Computed values

With r2SCAN, we obtain for the 19 O atoms (those within 4 Å of the defect) at an O vacancy holding two H (charge 0; as two H on metals; the missing O was bonded to 1 In, 1 Ga and 2 Zn; nearest metals Zn at 1.9 Å, Zn at 2.0 Å, In at 2.2 Å, Ga at 2.3 Å and Ga at 3.6 Å) in amorphous multicomponent oxide with In, Ga and Zn cations in a mole ratio of 1:4:1 (remark: not checked against measurements; a learned potential made the glass; includes a lasting rearrangement of the glass) an average O 1s XPS binding-energy shift (initial-state approximation, referenced to the same atoms without the defect) of 0.03 eV.
With r2SCAN, we obtain for the 12 non-hydroxyl O atoms (those within 4 Å of the defect) at interstitial H (charge +1; as a hydroxyl; nearest metals Ga at 2.2 Å, Ga at 2.4 Å, Ga at 2.5 Å, In at 2.9 Å and Ga at 3.3 Å) in amorphous In-Ga-O with In:Ga = 1:2 (remark: not checked against measurements; a learned potential made the glass; without the cell's charged background, about 0.2 eV higher per unit of positive charge) an average O 1s XPS binding-energy shift (initial-state approximation, referenced to the same atoms without the defect) of 0.11 eV.
Calculations on the 12 O atoms (those within 4 Å of the defect) at an O vacancy holding one H (charge +1; as H on metal; the missing O was bonded to 2 In, 1 Ga and 1 Zn; nearest metals Ga at 1.9 Å, In at 2.3 Å, Zn at 2.5 Å, In at 2.7 Å and In at 3.9 Å) in amorphous In-Ga-Zn oxide (In:Ga:Zn = 4:1:1) with r2SCAN (remark: not checked against measurements; a learned potential made the glass; without the cell's charged background, about 0.2 eV higher per unit of positive charge) yield an average O 1s XPS binding-energy shift (initial-state approximation, referenced to the same atoms without the defect) of 0.17 eV.
With r2SCAN, we obtain for the 17 O atoms (those within 4 Å of the defect) at an O vacancy holding one H (charge -1; as H on metal; the missing O was bonded to 2 Ga and 1 Zn; nearest metals Ga at 1.4 Å, Ga at 1.8 Å, Zn at 2.8 Å, Ga at 3.2 Å and Ga at 3.3 Å) in amorphous Ga-Zn oxide (Ga:Zn = 5:1) (remark: not checked against measurements; a learned potential made the glass; metals trap two of the electrons; without the cell's charged background, about 0.2 eV higher per unit of positive charge) an average O 1s XPS binding-energy shift (initial-state approximation, referenced to the same atoms without the defect) of -0.14 eV.
With r2SCAN, we obtain for the 12 O atoms (those within 4 Å of the defect) at an O vacancy holding one H (charge +1; as H on metal; the missing O was bonded to 4 In; nearest metals In at 2.0 Å, In at 2.4 Å, In at 2.4 Å, In at 2.9 Å and In at 3.4 Å) in amorphous In-Zn-O with In:Zn = 5:1 (remark: not checked against measurements; a learned potential made the glass; without the cell's charged background, about 0.2 eV higher per unit of positive charge) an average O 1s XPS binding-energy shift (initial-state approximation, referenced to the same atoms without the defect) of 0.16 eV.